First-principles data

According to TASK, the Sn4OF6(001) surface (P212121) (8.0-Å-thick slab) has an ionization energy of 6.20 eV.
At the mBEEF level, substitutional bismuth on the selenium site (Bi_{Se}) (site 2 of 8) in V9Se8 (P1) (1 in every 16 substituted) shows a density of states within about 0.4 eV of the Fermi level of 0.627 states/eV per atom.
According to DFT-PBEsol, SrPdP (P63/mmc) has a formation energy of -1.04 eV per atom.
According to hybrid DFT (HSE06), the (100) surface of SnGe2Se2Te (Cmc21) (8.7 Å film) has a surface energy of 0.07 J/m².
At the hybrid DFT (HSE06) level, the (001) surface of ZrMoGe (Pnma) (4.1 Å film) shows a work function of 4.33 eV.
At the DFT (r2SCAN) level, a neutral indium-on-rhodium antisite defect (InRh) in La3Rh2In3 (P31m) (periodic cell with 24 atoms) shows a density of states within about 0.4 eV of the Fermi level of 0.661 states/eV per atom.
According to SevenNet-l3i5 (machine-learned potential), a neutral native fluorine interstitial (F_{i}) in Cs2BiF6 (P-3m1) (pure-element reservoirs, 27-atom supercell) has a formation energy of -1.11 eV.
At the DFT-PBEsol level, a neutral vacancy on the platinum sublattice (VPt) (next to 3 Ca and 6 Ge) in CaPtGe (P31m) (pure-element reservoirs, 27-atom supercell) shows a formation energy of 2.35 eV.